{"formula": "clean (0001) surface of rhenium", "case": "surface Re atom (bonded to 9 Re, and to C and Si of the adsorbate; 0.1 Å above the adsorbate-free surface's top heavy atom) beside the adsorbed product of the step SiMe3(NMe2) → SiMe3* + NMe2*, adsorbed at a surface density of 0.95 × 10¹⁴ per cm²", "xc": "RPBE ΔSCF on r2SCAN+rVV10 geometries", "remark": "its lab check passed, but had no case like this; the product may have lower forms", "Re 4f7/2 binding energy (referenced to the Fermi level, calibrated to one measured line) [eV]": 40.40, "Re 4f7/2 core-level shift with respect to the substrate line [eV]": -0.04}